According to PBEsol ΔSCF on r2SCAN+rVV10 geometries, a surface Ru atom (bonded to 9 Ru, and to O and C of the adsorbate; level with the adsorbate-free surface's top heavy atom) beside reacted CoCp(CO)2 (split into C6H5CoO (on Ru) and CO (on Ru)) on bare Ru(0001) (coverage 0.99 per nm²) (remark: its lab check passed, but had no case like this; other products may be lower) has a Ru 3d5/2 core-electron binding energy (CEBE) from E_F on a scale anchored to one measured line of 279.91 eV and a Ru 3d5/2 chemical shift referenced to the substrate's own Ru 3d5/2 line of -0.08 eV.
According to r2SCAN ΔSCF on r2SCAN+rVV10 geometries, a surface Ru atom (bonded to H, 6 Al and 4 Ru; 0.1 Å above the adsorbate-free surface's top heavy atom; one of 2 alike) beside adsorbed atomic H on bare RuAl(110) (coverage 1.00 per nm²) (remark: its lab check passed, but had no case like this; its calibration, in a metal, may not carry over) has a Ru 3d5/2 core-electron binding energy (CEBE) from E_F on a scale anchored to one measured line of 278.63 eV.